Q: What does PBEsol give for a neutral native silicon interstitial (Si_i) in Sn2Si4C5Ge (space group P2) (supercell size: 24 atoms, reference: pure elements)?
A: The formation energy is 4.34 eV.

Task: estimate the r²SCAN+D3(BJ)-ATM result for a neutral aluminum antisite on the arsenic site (AlAs) (site 1 of 2) in In2Al3As4Sb (space group I-4m2) (supercell size: 30 atoms, reference: pure elements) (remark: doubtful: it includes the strain energy of another functional's geometry).
Answer: formation energy 3.28 eV

Q: What does LDA give for a neutral oxygen-site vacancy (VO) (site 2 of 2) in K2PbCr2O8 (space group R-3m) (supercell size: 26 atoms, reference: pure elements) (remark: doubtful: it includes the strain energy of another functional's geometry)?
A: The formation energy is 3.31 eV.

Q: What does r2SCAN give for a neutral palladium antisite on the iridium site (PdIr) in Ti3Ir2Pd (space group P4/mmm) (supercell size: 24 atoms, reference: pure elements)?
A: The formation energy is 0.81 eV.

Task: estimate the PBEsol result for a neutral nitrogen-site vacancy (VN) in Mn6ZnGeN2 (space group P4/mmm) (supercell size: 40 atoms, reference: pure elements).
Answer: formation energy 1.96 eV

Task: estimate the r2SCAN result for a neutral tungsten-site vacancy (VW) (next to 6 Ta and 2 W) in Ta3W5 (space group Im-3m) (in the tungsten-rich limit, using a cell of 32 atoms).
Answer: formation energy 3.75 eV

Task: estimate the r2SCAN result for a neutral native strontium interstitial (Sr_i) in Sr5InGa5 (space group P-6m2) (supercell size: 33 atoms, reference: pure elements).
Answer: formation energy 2.76 eV

Task: estimate the MACE-MPA-0 (machine-learned potential) result for a neutral Ge vacancy (site 2 of 2) in Mg2Ge (space group P31m) (27-atom cell, Ge-rich).
Answer: formation energy 1.25 eV

Task: estimate the PBEsol result for a neutral boron-site vacancy (VB) in HZn2BO4 (space group P2_1) (supercell size: 32 atoms, reference: pure elements).
Answer: formation energy 9.85 eV

Q: What does LDA give for a neutral molybdenum-site vacancy (VMo) (site 4 of 4) in TaMo4CN4 (space group P3m1) (supercell size: 40 atoms, reference: pure elements) (remark: doubtful: it includes the strain energy of another functional's geometry)?
A: The formation energy is 3.98 eV.

Q: What does HSE06 give for a neutral iridium-site vacancy (VIr) in Sc2IrCu (space group P4/mmm) (supercell size: 32 atoms, reference: pure elements) (remark: doubtful: it includes the strain energy of another functional's geometry)?
A: The formation energy is 2.90 eV.

Task: estimate the r²SCAN+D3(BJ) result for a neutral N vacancy (site 4 of 5) in Sc2GaAl2N5 (space group R3m) (40-atom cell, from the pure elements).
Answer: formation energy 4.68 eV

Q: What does HSE06 give for a neutral niobium antisite on the zinc site (NbZn) in NbRh2Zn (space group I4/mmm) (supercell size: 32 atoms, reference: pure elements) (remark: doubtful: it includes the strain energy of another functional's geometry)?
A: The formation energy is 1.17 eV.

Task: estimate the MACE-MPA-0 (machine-learned potential) result for a neutral native nitrogen interstitial (N_i) in YHf2Zr3N6 (space group P-1) (supercell size: 36 atoms, reference: pure elements).
Answer: formation energy 2.48 eV

Q: What does vdW-DF-cx give for a neutral hydrogen interstitial (H_i) in YIr3 (space group C2/m) (in the yttrium-rich limit, using a cell of 36 atoms) (remark: doubtful: it includes the strain energy of another functional's geometry)?
A: The formation energy is 0.18 eV.

Task: estimate the HSE06 result for a neutral aluminum-site vacancy (VAl) (8-fold site) in Y2Pt4NiAl3 (space group P-4m2) (supercell size: 30 atoms, reference: pure elements) (remark: doubtful: it includes the strain energy of another functional's geometry).
Answer: formation energy 2.47 eV

Q: What does HSE06+D3(BJ) give for a neutral gallium antisite on the indium site (GaIn) (site 1 of 5) in In5Ga3Te4Se4 (space group Cm) (supercell size: 48 atoms, reference: pure elements) (remark: doubtful: it includes the strain energy of another functional's geometry)?
A: The formation energy is 0.23 eV.

Q: What does HSE06 give for a neutral nitrogen-site vacancy (VN) (site 1 of 4) in Al3N2As (space group P3m1) (supercell size: 48 atoms, reference: pure elements) (remark: doubtful: it includes the strain energy of another functional's geometry)?
A: The formation energy is 3.56 eV.

Task: estimate the MS-PBEl result for a neutral lanthanum-site vacancy (VLa) (site 1 of 2) in CaLa4Te5 (space group I4/mmm) (supercell size: 50 atoms, reference: pure elements) (remark: doubtful: it includes the strain energy of another functional's geometry).
Answer: formation energy 1.37 eV

Task: estimate the r2SCAN result for a neutral cadmium antisite on the zinc site (CdZn) in Mg3Cd3Zn2O8 (space group C2/m) (supercell size: 32 atoms, reference: pure elements).
Answer: formation energy 0.88 eV

Task: estimate the r2SCAN result for a neutral ruthenium-site vacancy (VRu) in RuRh3Al4 (space group Pmmm) (supercell size: 32 atoms, reference: pure elements).
Answer: formation energy 2.19 eV

Q: What does PBEsol give for a neutral tantalum-site vacancy (VTa) in Ta4CoSi (space group I422) (supercell size: 24 atoms, reference: pure elements)?
A: The formation energy is 3.95 eV.

Q: What does PBEsol give for a neutral bismuth antisite on the thallium site (BiTl) (site 1 of 2) in YTl2BiS4 (space group P2/m) (supercell size: 32 atoms, reference: pure elements)?
A: The formation energy is 1.56 eV.

Task: estimate the PET-OMat-S (machine-learned potential) result for a neutral Ge interstitial in Co7Ge2Si2 (space group P-6m2) (33-atom cell, from the pure elements).
Answer: formation energy -0.67 eV

Task: estimate the r2SCAN result for a neutral gold antisite on the nickel site (AuNi) in Ni2AuGa (space group P4/mmm) (supercell size: 32 atoms, reference: pure elements).
Answer: formation energy 0.53 eV

Q: What does HSE06 give for a neutral C interstitial in SrAl (space group Cmcm) (32-atom cell, Al-rich) (remark: doubtful: it includes the strain energy of another functional's geometry)?
A: The formation energy is 1.09 eV.

Task: estimate the r2SCAN result for a neutral bismuth-site vacancy (VBi) in KBa2BiO (space group P4/mmm) (supercell size: 40 atoms, reference: pure elements).
Answer: formation energy 3.83 eV

Q: What does r2SCAN give for a neutral arsenic-site vacancy (VAs) in Nb6FeAs2 (space group P31m) (supercell size: 27 atoms, reference: pure elements)?
A: The formation energy is 3.45 eV.

Task: estimate the PBEsol result for a neutral bismuth antisite on the indium site (BiIn) in MgInBi (space group Pnma) (supercell size: 24 atoms, reference: pure elements).
Answer: formation energy 0.42 eV

Q: What does PET-OMAD-S (machine-learned potential) give for a neutral Pt vacancy (site 3 of 3) in La2YPt4Ga3 (space group C222) (30-atom cell, from the pure elements) (remark: doubtful)?
A: The formation energy is 2.01 eV.

Q: What does HSE06 give for a neutral oxygen interstitial (O_i) in TaCo4Ag (space group F-43m) (supercell size: 24 atoms, reference: pure elements) (remark: doubtful: it includes the strain energy of another functional's geometry)?
A: The formation energy is -1.05 eV.

Q: What does AM05 give for a neutral germanium-site vacancy (VGe) (site 3 of 3) in SrNiGe2 (space group P2/m) (supercell size: 32 atoms, reference: pure elements) (remark: doubtful: it includes the strain energy of another functional's geometry)?
A: The formation energy is 1.91 eV.